Calculated properties

Within rev-vdW-DF2//r2SCAN+rVV10, the etch step (*O)2SiF2 + Cl(g) → (*O)SiClF2 + *O• (Cl• breaking the Si-O back bond, from the Si side; once the site has reacted with 1 HF) on amorphous SiO2 with 4.1 F/nm² (four-coordinate silicon site, initial bond distances 1.56 and 1.57 Å to fluorine, 1.60 and 1.60 Å to oxygen, 1.45 nm² cell) (remark: r2SCAN+rVV10 missed its lab check on barriers; one patch of a glass that a learned potential made; one site of one small amorphous model; semilocal DFT tends to lower or remove radicals' barriers; the surface is metastable, as it has a lower form) is found to have an activation energy from the adsorbed state of 1.11 eV, a reverse reaction barrier of -0.03 eV and an overall barrier height, max(Ej − Ei) for state j after state i of 1.14 eV.
The etch step (*Si)3Si• + CH3F(g) → (*Si)3SiF + CH3(g) (the dangling bond taking F from CH3F) on slab of Si(111) whose top-layer atoms are each capped with one H (in-plane cell area of 1.15 nm²) was studied in RPBE//r2SCAN+rVV10 (remark: r2SCAN+rVV10 missed its lab check on barriers; semilocal DFT tends to lower or remove radicals' barriers), where its activation energy from the adsorbed state equals 0.67 eV, its TS energy relative to isolated reactants equals 0.77 eV, its reverse activation energy relative to the adsorbed products equals 1.49 eV and its ΔE_overall (maximum of later-state minus earlier-state energy, incl. desorption) equals 0.77 eV.